{"formula": "La2CrVO6", "sg": "P4/mmm, No. 123", "xc": "PBE+U", "net magnetic moment [μB/atom]": 0.5}
{"formula": "NaBaCo2F7", "sg": "Imma", "xc": "DFT-r2SCAN", "net magnetic moment [μB/atom]": 0.0}